We ran DD-PBE0 on HSE06 geometries on substitutional Mg on the Ga site (Mg_Ga) in β-Ga2O3 [C2/m, No. 12] (charge +1, spin 1, on the Ga site with 6 O at a mean 2.00 Å, about C1 symmetry, nucleus: Ga with 4 O at 1.82 to 1.90 Å, 4.3 Å from the atom with the most spin, mean of 2 alike) (remark: the sign means little, as η is near 1) and found that its ⁶⁹Ga quadrupole coupling constant is 26.7 MHz.
We ran r²SCAN on HSE06 geometries on a N vacancy adjacent to substitutional P on the N site (V_N–P_N) in α-GaN (charge 0, spin 1/2, about Cs symmetry, nucleus: Ga with 4 N at 1.94 to 1.96 Å, 5.57 Å from the atom with the most spin, mean of 2 alike) and found that its ⁶⁹Ga quadrupole coupling constant is 5.29 MHz and its Voronoi spin population of the atom is 0.005 electrons.